DFT results

crystal	symmetry	case	theory	work function [eV]
PtCu2 (001)	I4_1/amd	5.6 Å slab	optB88-vdW	5.4
MgLaCu2Ga2 (10-10)	P-3m1	11.0 Å slab	HISS	4.2